| Compound | Space group | Case | Functional | Remark | Conduction band minimum below the vacuum level [eV] |
|---|---|---|---|---|---|
| WSeTe | Imm2 | 2D slab, 1 layer thick | rev-vdW-DF2 | - | 3.83 |
| Sb4Se3Te3 | Pm | 2D slab, 2-layer-thick film | DFT (LDA) | doubtful | 4.30 |
| InGaSeTe | R3m | 2D slab, 3-layer-thick film | PBE+D3 | doubtful | 3.78 |
| Bi6Sb2Se11S | - | 2D slab | DFT-PBEsol | - | 5.06 |
| monoclinic lithium metaborate(010) surface | - | film 6.6 angstroms in thickness | LAK | - | 0.89 |
| magnesium metasilicate | - | (100) slab, thickness ≈ 12 Å, indices referred to the ordered cell, Se substituted for the outermost O | DFT-PBEsol | - | 3.26 |
| TlGaPAs | R3m | (11-20) surface, 8.3 Å film | DFT (LDA) | - | 4.30 |
| schiavinatoite (BNbO4) | - | (110)-oriented surface, film 4.4 angstroms in thickness | DFT-PBEsol | - | 5.36 |
| Sb4S3Se3 | - | 2D slab | r²SCAN+rVV10 | - | 4.39 |
| MgZnO2(11-20) surface | P3m1 | film 8.2 angstroms in thickness | DFT-PBE | - | 3.67 |
| rock-salt magnesium sulfide(001) surface | - | film 7.8 angstroms in thickness | DFT-PBEsol | - | 2.83 |
| AlBN2(11-20) surface | P3m1 | film 12.8 angstroms in thickness | DFT (r2SCAN) | - | 2.34 |